Simulation summary

| Compound | Case | Method | Shortest bond length from Sn to the ligand's ring N [Å] | Longest bond length from Sn to the ligand's ring N [Å] | min. Sn–water bond length [angstrom] | Longest Sn–water bond distance [angstrom] |
|---|---|---|---|---|---|---|
| [Sn(C2H3N3)2(H2O)3]2+ in water | roughly square pyramidal, singlet, ligand bound by 2 ring N, protonated at ring N ×2; ligand, in any protonation state: 1,2,4-triazole | B3LYP-D4/C-PCM with no outer waters | 2.331 | 2.403 | 2.461 | 2.776 |